Calculated properties

With r²SCAN+rVV10, we obtain for the band of the O-H stretch of OH bonded to Si (one mode per cell) at the reacting site after the step O-HfCl3* + glycol → O-HfCl2(OCH2CH2OH)* + HCl (earlier: HfCl4 binds at O-H and loses Cl as HCl) on (101) surface of α-cristobalite SiO2 with 4.9 Q³ silanols/nm² (1.6 nm² supercell) (remark: not checked against measurements; the product may have lower forms) an IR intensity per cell with the field normal to the surface of 6.7 km/mol.
Calculations on the band of the bend of OH bonded to Ga and In (the higher in wavenumber of 2 such; one mode per cell) at the reacting site before the step O-ZrCl3* + H2O → O-ZrCl2(OH)* + HCl (earlier: ZrCl4 binds at O-H and loses Cl as HCl) on OH-terminated amorphous InGaZnO4 (6.9 OH nm⁻²) (1.2 nm² supercell) with rev-vdW-DF2 (remark: not checked against measurements; one small patch, and a learned potential made the glass; other bonds also changed, which the equation doesn't show) yield an IR intensity per cell with the field normal to the surface of 5.2 km/mol.
Calculations on the band of the scissor of AsH2 bonded to Si (one mode per cell) at the reacting site after the step AsH3(g) → AsH2* + H* (at the two atoms of one dimer (bare Si and bare Sn)) on clean Si(001)-(2×1) surface (2.4 nm² supercell) with r²SCAN+rVV10 (remark: not checked against measurements; the product may have lower forms) yield an IR intensity per cell with the field normal to the surface of 0.3 km/mol.
Calculations on the band of the bend of NH bonded to two Si (mixed with the wag of CH2 bonded to C and Si; one mode per cell) at the reacting site after the step N-H* + Si(nPr)(OMe)3 → N-Si(nPr)(OMe)2* + MeOH on β-Si3N4(0001) with surface densities of 6.0 nm⁻² for NH2 and 6.0 nm⁻² for NH (1.5 nm² supercell) with rev-vdW-DF2 (remark: not checked against measurements; the product may have lower forms) yield an IR intensity per cell with the field normal to the surface of 55 km/mol.
Calculations on the band of the symmetric stretch of H bonded to Ru and Si (mixed with the antisymmetric stretch of H bonded to Ru and Si; 2 modes per cell) at the reacting site before the step SiH3* → SiH2* + H* (earlier: SiH4 dissociates at its bond to H) on adsorbate-free Ru(0001) (1.0 nm² supercell) with r²SCAN+rVV10 (remark: not checked against measurements; other bonds also changed, which the equation doesn't show) yield an IR intensity per cell with the field normal to the surface of 14 km/mol.